crystal & symmetry & functional & remark & result \\
\hline
Pd2Al5 & C2/c & r²SCAN & - & compression modulus 124 GPa \\
K$_{2}$Mo$_{2}$O$_{5}$(SeO$_{3}$)$_{2}$ & Pnma & r²SCAN & - & effective hole mass parallel to b 5.3 m₀; m$_{h}$* (∥ a) 6.0 m₀; hole eff. mass (c direction) 7.0 m₀ \\
KNiPuSe$_{3}$ & P2$_{1}$/m & r2SCAN+rVV10 & - & maximum sphere-projected spin moment 4.51 Bohr magnetons \\
FeCo$_{5}$ & C2/m & r²SCAN & metallic, and in good metals electrons carry most of the heat & K/G 2.57; longitudinal wave speed c$_{L}$ 5.93 km s⁻¹; sound velocity v$_{T}$ (shear mode) 3.00 km s⁻¹; average speed of sound 3.37 km s⁻¹; Debye temperature (Θ$_{D}$) 451 K; lower limit of lattice thermal conductivity 1.3 W/(m K) \\
YbRuB$_{4}$ & Pbam & r²SCAN & - & shortest B–B bond length 1.73 Å; distance between the nearest ruthenium and boron atoms 2.25 Å; distance between the nearest ytterbium and boron atoms 2.60 Å \\
HfCrFe & Imma & r²SCAN & - & ħω_p 3.61 eV; v$_{F}$,rms 3.35 ×10⁵ m/s; product of resistivity and mean free path 13.7 ×10⁻¹⁶ Ω m²; minimum plasma frequency 3.37 eV; ħω_p (max) 3.77 eV; resistivity scaling figure of merit ρλ for the best axis 12.4 ×10⁻¹⁶ Ω m² \\
Mg3Ta6O11 & P-3m1 & r²SCAN & - & shear elastic modulus 101 GPa; elastic modulus (E) 260 GPa; lateral contraction ratio ν 0.29; volumetric mass density 9.38 g/cm^3; bulk modulus 204 GPa; A^U 0.14 \\
YPt$_{2}$Ag & P4/mmm & r²SCAN & - & imaginary part of the interband dielectric function at 0.5 eV 6.7; imaginary part of the interband dielectric function at 0.75 eV 12; imaginary part of the interband dielectric function at 1 eV 25; imaginary part of the interband dielectric function at 1.25 eV 31; imaginary part of the interband dielectric function at 1.5 eV 46; imaginary part of the interband dielectric function at 2 eV 28 \\
CsBa2Mn2H11 & I4/mmm & r²SCAN & - & real relative permittivity (n² − k²) at 633 nm 2.2; imaginary dielectric function ε$_{2}$(633 nm) 1.7 \\
Sr$_{2}$BiGeS$_{5}$ & Cmc2$_{1}$ & r2SCAN+rVV10 & - & average Sr Bader charge 1.56 e; average Bi Bader charge 1.32 e; average Ge Bader charge 1.06 e; average S Bader charge -1.10 e \\
CsKPuCl$_{6}$ & P-31c & r2SCAN+rVV10 & - & magnetic moment per atom 0.44 Bohr magnetons per atom \\
Y$_{3}$PdPt$_{2}$Sn$_{3}$ & P-62m & r²SCAN & - & L* (CIELAB colour) 76; CIE 1976 a* coordinate 7; b* (CIELAB color) 7; CIELAB chroma 10 \\